Simulation summary

## cubic Mn2CoSn (110) (F-43m, No. 216), 8.4 Å thick layer
SevenNet-l3i5 (machine-learned potential) results
surface energy: 0.95 J/m²

## orthorhombic zinc telluride (100) (Pmmn, No. 59), 8.6 Å thick layer
BEEF-vdW results
remark: doubtful: it includes the strain energy of another functional's geometry
surface energy: 0.23 J/m²
experiment: ZnTe (F-43m): surface energy 0.56 J/m² ((110) face, fracture energy, fracture experiments)

## tetragonal Hf2Ti4In2C (101) (I4/mmm, No. 139), 9.8 Å thick layer
GGA-PBEsol results
remark: doubtful: the cells may differ in a second way, such as a distortion that only some of them made, so their differences needn't come from the stated change
surface energy: 1.79 J/m²

## tetragonal Ti2Pt2GaSb (110) (I-42d, No. 122), 10.7 Å thick layer
WC results
remark: doubtful: it includes the strain energy of another functional's geometry
surface energy: 1.90 J/m²

## orthorhombic BeCd2SeTe2 (010) (Imm2, No. 44), 8.5 Å thick layer
r²SCAN+D3(BJ) results
remark: doubtful: it includes the strain energy of another functional's geometry
surface energy: 0.43 J/m²

## tetragonal Be2Zn3SSe4 (100) (I-4m2, No. 119), 5.7 Å thick layer
r2SCAN meta-GGA results
surface energy: 0.49 J/m²

## Y3PtIn5 (P-62m), (10-10) surface, 6.4 Å film
r²SCAN+SOC results
remark: doubtful: it includes the strain energy of another functional's geometry
surface energy: 1.09 J/m²

## tetragonal Cs2PdH4 (100) (P4_2/mnm, No. 136), 6.1 Å thick layer
r2SCAN meta-GGA results
surface energy: 0.17 J/m²

## monoclinic Ga3P2As (010) (Cc, No. 9), 11.7 Å thick layer
GGA-PBEsol results
surface energy: 0.79 J/m²

## monoclinic Co2Pd3Ni4 (001) (C2/m, No. 12), 11.0 Å thick layer
EAM (force field) results
surface energy: 1.75 J/m²

## rhombohedral Ba2AgSi (11-20) (R3m, No. 160), 6.8 Å thick layer
HSE06 hybrid DFT results
remark: doubtful: it includes the strain energy of another functional's geometry
surface energy: 0.53 J/m²

## PdNi2Zn3 (P4/mmm), (110) surface, 5.9 Å film
GAM results
remark: doubtful: it includes the strain energy of another functional's geometry
surface energy: 1.45 J/m²